Calculated properties

formula & symmetry & functional & calculated E_g [eV] \\
\hline
B2BeGe2O8 & I4_1/acd & HSE06 & 6.3 \\
ordered Cd0.5Zn0.5SiAs2 & I-4 & G0W0 with spin-orbit coupling & 1.8 \\
GeO4PdRb2 & P4_2/n & HSE06 & 1.9 \\
AsF5 & P63/mmc & HSE06 & 7.3 \\